Calculated properties

Q: What does r2SCAN+rVV10 give for the 197Au Mössbauer spectrum of AuTl2AsSe4 (No. 5)?
A: The Au quadrupole splitting is -3.67 mm/s, the Au-site Vzz is -34.5 ×10²¹ V/m² and the Au quadrupolar asymmetry parameter ηQ is 0.12.

Task: estimate the r²SCAN result for the 193Ir Mössbauer spectrum of InIrZr2 (No. 123).
Answer: Ir quadrupole splitting -2.22 mm/s, Ir-site Vzz -14.4 ×10²¹ V/m² and Ir quadrupolar asymmetry parameter ηQ 0.00